Simulation summary

tetragonal FeCo3 (space group I4/mmm), (100) surface, d_slab = 7.0 Å / DFT-PBEsol / magnetic moment: 1.93 μB per atom
FeCo3B2 (space group Fmm2) / DFT-r2SCAN / magnetic moment: 1.09 μB per atom
2H-VSe2 / rev-vdW-DF2+SOC / magnetic moment: 0.30 μB per atom
FrRuF6 (space group R-3m) / DFT-PBEsol / magnetic moment: 0.38 μB per atom
trigonal KGeVCl6 (space group P312) / DFT-r2SCAN / magnetic moment: 0.22 μB per atom
V4Mo, slab cut parallel to the (0001) plane, thickness ≈ 9 Å, indexed as {111} in the underlying cubic cell, Ti substituted for the outermost V / DFT-r2SCAN (remark: doubtful) / magnetic moment: 0.50 μB per atom
PdNi4, (100) film, about 7 Å thick ({211} on the underlying cubic axes), with Pt for the outermost Ni / WC / magnetic moment: 0.53 μB per atom
hexagonal Co5Ge3 (space group P63/mcm), (10-11) surface, d_slab = 3.7 Å / DFT-PBEsol / magnetic moment: 0.68 μB per atom
YFeF6 (space group Fm-3m), (001) surface, 8.2 Å film / TASK / magnetic moment: 0.62 μB per atom
tetragonal SmSF (space group P4/nmm) / PBEsol+SOC / magnetic moment: 1.65 μB per atom
VMn5Ga4 (space group P4/mmm), (101) surface, 11.1 Å film / DFT-r2SCAN (remark: doubtful) / magnetic moment: 1.36 μB per atom
tetragonal Hf5MnFe4 (space group P4/mmm), (110) surface, d_slab = 4.4 Å / DFT-r2SCAN / magnetic moment: 0.71 μB per atom